Simulation summary

Task: estimate the r2SCAN+rVV10 with PBEsol's Born charges and ε∞ result for Al-doped rutile TiO2 with 2 Al replacing Ti and 1 O vacancy per 8 formula units (lowest arrangement found, (001) film at +1% biaxial strain, space group Cm, the ideal rutile cell's axes a ≤ b, single domain at 0 K and fixed strain) (remark: this method missed its lab check; undoped rutile TiO2 comes out much too soft).
Answer: average static dielectric constant 42.4, static εr perpendicular to the film surface 70.2, zero-frequency relative permittivity along a 28.5, b-axis static k value 28.5 and total (ionic + electronic) dielectric constant in the c direction 70.3

Q: What does RPBE-D3//r2SCAN+rVV10 give for SiCl2 adsorbed on Si(100)-(2×1), with one OH and one H on each dimer, and every OH on the same side of the row (coverage 0.85 per nm², intact) (remark: not checked against measurements; at best metastable, as a reacted form is lower in r2SCAN+rVV10)?
A: The adsorption energy E_ads (negative = exothermic) is -0.92 eV.

Task: estimate the r2SCAN+rVV10 result for a free-standing (001) film of 6 cation layers cut from tetragonal (P42/nmc) ZrO2 (indexed on a 3.6 × 3.6 × 5.2 Å cell, with 2 NH3 taken up on each face per 26 Å² cell) (remark: the same calculation in HSE06 missed its lab check; it may have no barrier to the lower form; sensitive to the arrangement of H; only metastable; the k-mesh can miss a band edge).
Answer: IP (bulk VBM, average of both sides) 4.50 eV

Q: What does harmonic transition-state theory on optB88-vdW//rev-vdW-DF2 give for detachment of CH3NC(CH3)NCH2 from the Ir adatom of Ir(CH3NC(CH3)NCH2)* on Ir(111), with CH3NC(CH3)NCH2 remaining on the surface (remark: the same calculation in rev-vdW-DF2 missed its lab check on barriers)?
A: The base-10 logarithm of the forward reaction rate constant in s⁻¹ at 200 °C is 2.9, the base-10 logarithm of the forward reaction rate constant in s⁻¹ at 300 °C is 4.4, the base-10 logarithm of the forward reaction rate constant in s⁻¹ at 400 °C is 5.5 and the log10 of the reverse rate coefficient in s⁻¹ per surface site at 300 °C, for unit coverages of the reacting species is 5.7.

Q: What does ωB97X-D3(BJ) give for gaseous GeH2Et2⁺ (doublet, cation of: diethylgermane)?
A: The H–Ge–H valence angle is 115 deg.

Task: estimate the HSE06+rVV10 on r2SCAN+rVV10 geometries result for one W atom on free-standing monolayer 1H-MoSe2 with two Se vacancies, one in each face and as close as they can be (remark: not checked against measurements; leaving the opening costs more).
Answer: barrier to cross the sheet from its landing position 2.28 eV

Task: estimate the r2SCAN+rVV10 result for an unsupported (210) nanosheet comprising 7 cationic layers of antipolar Pbca-Hf0.5Zr0.5O2 (indexed on a 10.0 × 5.2 × 5.1 Å cell, Hf and Zr in alternate planes, bare) (remark: not checked against measurements).
Answer: avg. O bond length (O CN = 2, lower-E_vac side) 2.00 angstrom, mean Bader charge on O atoms coordinated by 2 cations on the lower-vacuum-level face -1.25 e, avg. O bond length (O CN = 3, lower-E_vac side) 2.11 angstrom and mean Bader charge on O atoms coordinated by 3 cations on the lower-vacuum-level face -1.32 e

Task: estimate the r²SCAN result for Cl at the coincidence interface of Ru(0001) with Si-terminated 3C-SiC(111) (one solute atom per 0.76 nm², matched at 4:3 surface cells, rotated by 30°, SiC strained by 1.4% and 1.4%) (remark: not checked against measurements; an idealized interface, with no sites tried inside the SiC; includes a transfer of charge that parted faces wouldn't have).
Answer: free-surface segregation energy of a solute from a substitutional site in bulk Ru to the SiC fracture surface (negative if bound) -7.14 eV

Task: estimate the ωB97M-V//r2SCAN+rVV10 with a CCSD(T) cluster correction result for the reaction Ge2H6(g) + H* → GeH3* + GeH4(g) (exchange with a surface group; the molecule's Ge atom gives one of its own H atoms to the leaving group, and takes the surface's) at a surface Si atom on H-covered Si0.5Ge0.5(001) 2×1 surface, epitaxially strained by −2.0% to match Si (2.36 nm² cell) (remark: not checked against measurements; a lower path may exist; one random arrangement of the alloy).
Answer: activation barrier relative to the adsorbed state 1.96 eV, saddle-point energy relative to the separated reactants 1.48 eV, reverse barrier height with respect to the products in their adsorbed state 1.87 eV and overall reaction barrier, maximum energy rise from any state to a subsequent state, including product desorption 1.96 eV

Q: What does r2SCAN+rVV10 give for polar orthorhombic HfO2 whose cation sites are 12.5% Y and 6.25% Si, with 3.12% of the O sites vacant to compensate (stress-free, one quasi-random Hf26Y4Si2O62 cell) (remark: the polar phase is strongly distorted)?
A: The mean Bader charge on Y atoms is 2.26 e, the mean Bader charge on Hf atoms is 2.72 e, the mean Bader charge on Si atoms is 3.30 e and the mean Bader charge on O atoms is -1.39 e.

Task: estimate the HSE06-D3//r2SCAN+rVV10 result for MgCp2 adsorbed on amorphous Si3N4 with 4.3 NH2 and 4.3 NH per nm² (coverage 0.86 per nm², intact) (remark: not checked against measurements; partly dissociated, with a bond stretched by over 18%; one small patch, and a learned potential made the glass; the surface is metastable, as it has a lower form).
Answer: adsorption energy E_ads (negative = exothermic) -1.44 eV

Task: estimate the r2SCAN+rVV10 result for a Cl atom (bonded to Zr) of intact adsorbed ZrCl4 on non-crystalline HfO2 carrying 6.7 OH per nm² of surface (coverage 0.84 per nm²) (remark: one small patch, and a learned potential made the glass; a bond of the surface opens).
Answer: Cl-Zr bond distance 2.37 angstrom and height h above the top non-H atom of the adsorbate-free slab 1.7 angstrom

Task: estimate the scalar-relativistic MP2 result for a two-atom system of uncharged Ne and Nb in free space (lowest electronic state found, relative to the separate atoms) (remark: not checked against measurements).
Answer: potential energy of interaction with the atoms 0.7 Å apart 268.0 eV, potential energy of interaction with the atoms 0.8 Å apart 160.3 eV, potential energy of interaction with the atoms 0.9 Å apart 101.4 eV, potential energy of interaction with the atoms 1 Å apart 66.69 eV, potential energy of interaction with the atoms 1.1 Å apart 44.47 eV and potential energy of interaction with the atoms 1.2 Å apart 29.84 eV

Task: estimate the r2SCAN+rVV10 on r2SCAN geometries result for an extra Na atom in amorphous La2O3 (Fermi level at mid-gap) (remark: not checked against measurements; a learned potential made the glass).
Answer: q of the most stable charge state 1 e

Task: estimate the optB88-vdW//rev-vdW-DF2 result for SiF2CH3 adsorbed at the (011) face of PtSi with Si termination (axis convention b < a < c) (remark: the same calculation in rev-vdW-DF2 missed its lab check).
Answer: energy of formation from CH4(g), SiH4(g), HF(g) and H2(g) -3.45 eV

Q: What does DD-PBE0 + transition-state theory with r2SCAN prefactors give for an O vacancy in amorphous In-Ga-Zn oxide (In:Ga:Zn = 1:2:1) (171-atom sample no. 7) (remark: a learned potential made the glass; not checked against measurements)?
A: The activation energy for defect diffusion (charge +2, 100–400 °C) is 1.84 eV and the log D0 (base 10, D0 in cm²/s) from the Arrhenius relation D = D0 exp(-Ea/kT), q = +2, 100 to 400 °C is -1.4.

Q: What does r2SCAN+rVV10 give for the reaction O-MoCl4* + H2O → O-MoCl3(OH)* + HCl (co-reactant's ligand exchange; following O-H* + MoCl5 → O-MoCl4* + HCl; the grafted Mo is bonded to one O of the surface) on α-cristobalite SiO2(101) with 4.9 single silanols per nm² (1.63 nm² cell)?
A: The Mo-O bond length of the newly formed bond in the product is 1.90 angstrom and the H-O bond length of the newly formed bond in the product is 0.97 angstrom.

Task: estimate the PBE0-D3(BJ)/SMD//B3LYP-D4 result for the cleavage by aqueous HF2⁻ of the Si–O bond in the PSG cluster model Si(OH)3-OPO(OH)2 (3 further explicit waters, etchant at 1 mol/L, associative path) (remark: this method missed its lab check).
Answer: Gibbs free energy barrier at 25 °C (largest rise from the reactants or any preceding minimum) 35.9 kJ mol⁻¹ and base-10 logarithm of the per-bond Eyring rate in s⁻¹ at 25 °C and an etchant concentration of 1 mol L⁻¹ 6.5

Task: estimate the rev-vdW-DF2 result for AlMe2Cl adsorbed on TiN(111), with a full layer of O in the places of the next N, and H on one O in three (coverage 1.08 per nm², intact) (remark: an idealized termination).
Answer: shortest bond from adsorbate Al to surface O 1.89 angstrom

Q: What does r2SCAN+rVV10 give for tetragonal (P42/nmc) HfO2 with Pb on 6.25% of the cation sites and compensating vacancies on 3.12% of the O sites (stress-free, one quasi-random Hf30Pb2O62 cell) (remark: this method missed its lab check; the tetragonal cell is distorted, and is tetragonal only on average)?
A: The mean strain-clamped static permittivity, electronic plus ionic is 27.0, the smallest principal component of the clamped static dielectric tensor is 23.9, the intermediate principal low-frequency dielectric constant at constant strain, ionic plus electronic is 26.9 and the largest principal static relative permittivity ε^S is 30.3.

Q: What does harmonic transition-state theory on RPBE//rev-vdW-DF2 give for SiF3N(CH3)2* → SiF2N(CH3)2* + F* on the Si-terminated (10-11) surface of hexagonal MoSi2?
A: The log10 of the reverse rate coefficient in s⁻¹ per surface site at 300 °C, for unit coverages of the reacting species is -1.7 and the log10 of the reactive sticking coefficient at 300 °C is -21.9.

Task: estimate the rev-vdW-DF2 result for RuCl(CO)2(ads) → RuCl(CO)(ads) + CO(ads) on RuAl(100) with Al termination.
Answer: stretched Ru-C bond length in the TS geometry (bond breaking) 2.60 angstrom, TS imaginary mode frequency with a frozen slab (absolute value) 89 cm⁻¹, transition-state net Bader charge of the adsorbate -2.65 e and ZPE(TS) − ZPE(reactant state) -0.04 eV

Q: What does RPBE give for Ru self-diffusion along the coincidence interface of Ru(0001) with Ti(0001) (matched at 16:13 surface cells, rotated by 13.9°, Ti strained by 2.2% and 2.2%) (remark: the same calculation in r2SCAN missed its lab check; an idealized interface; metastable, as the host can rebuild around the defect)?
A: The [2-1-10] diffusion activation energy, migration plus any defect formation is 0.94 eV, the [01-10] diffusion activation energy, migration plus any defect formation is 0.94 eV and the change in diffusion activation energy from bulk to boundary (direction of lowest activation energy) is -3.97 eV.

Q: What does HISS give for H_i near the a-HfO2/a-In2O3 interface (0.5 Å into the amorphous HfO2 from interface 2, bonded to 1 O at charge +1, bonded to 2 In at charge -1) (remark: one site in one model; a metastable level in HSE06; its depth differs with its charge; the same calculation in HSE06 missed its lab check)?
A: The 0/-1 CTL referenced to the VBM of amorphous In2O3 is 1.90 eV.